{"compound": "UCoGa₅", "space_group": "P4/mmm, tetragonal", "method": "r2SCAN meta-GGA", "absorption of a small sphere in water (400 to 700 nm) [μm²/μm³]": 11, "absorption of a small sphere in water (700 to 1350 nm) [μm²/μm³]": 3.9}
{"compound": "Hf₂CP", "space_group": "R3̄m, rhombohedral", "method": "r2SCAN meta-GGA", "wavelength (dip in reflectance) [nm]": 480, "reflectance (dip in reflectance) [%]": 37}
{"compound": "CsKCeBr6", "space_group": "P-31c", "method": "r²SCAN+rVV10", "nearest neighbours (Ce–Br) [Å]": 2.79, "nearest neighbours (K–Br) [Å]": 3.27, "nearest neighbours (Cs–Br) [Å]": 3.55}
{"compound": "WRuP", "space_group": "Pnma", "method": "r2SCAN meta-GGA", "interband ε2 (3 eV)": 21, "interband ε2 (5 eV)": 13}
{"compound": "La₂RhGa₂", "space_group": "C2/m, monoclinic", "method": "r2SCAN meta-GGA", "absorption of a small sphere in water (400 to 700 nm) [μm²/μm³]": 18, "absorption of a small sphere in water (700 to 1350 nm) [μm²/μm³]": 5.4}
{"compound": "RbKAg₂Br₄", "space_group": "I222, orthorhombic", "method": "r²SCAN+rVV10", "nearest neighbours (Ag–Br) [Å]": 2.52, "nearest neighbours (K–Br) [Å]": 3.26, "nearest neighbours (Rb–Br) [Å]": 3.39}
{"compound": "FrNa₂AsS₄", "space_group": "I4̄2m, tetragonal", "method": "r²SCAN+rVV10 shifted to the HSE06 gap", "onset of direct absorption at 1 per μm [eV]": 3.75, "calculated onset above band gap [eV]": 0.52, "onset of direct absorption at 10 per μm [eV]": 4.28, "direct absorption at 589 nm [per μm]": 0.00, "efficiency of an ideal solar cell 0.5 μm thick by direct absorption [%]": 0.7}
{"compound": "V₃SeCl₇", "space_group": "Cm, monoclinic", "method": "r²SCAN+U+rVV10", "electron density of states mass [m_e]": 10, "effective density of conduction states at 300 K [per cm³]": 8.3e+20, "distance to the next conduction band of its spin [eV]": 0.01, "hole mass [m_e]": 6.0, "hole mass within layers [m_e]": 15, "hole density of states mass [m_e]": 5.3}